Computed values

C$_{22}$F$_{14}$ (space group C2/m, No. 12) | r2SCAN+D3(BJ) (remark: doubtful) | m$_{e}$*: 1.40 m0
PdCrO4 (space group Cmmm), spins parallel | GGA-PBEsol | net magnetic moment μ: 0.2 μB per atom